formula & symmetry & method & average QTAIM atomic volume of Ba [Å^3] & average QTAIM atomic volume of Te [Å^3] & average QTAIM atomic volume of F [Å^3] \\
\hline
Ba$_{3}$F$_{2}$Te$_{2}$ & C2/m, #12 & r2SCAN+rVV10 & 27.3 & 51.8 & 16.1 \\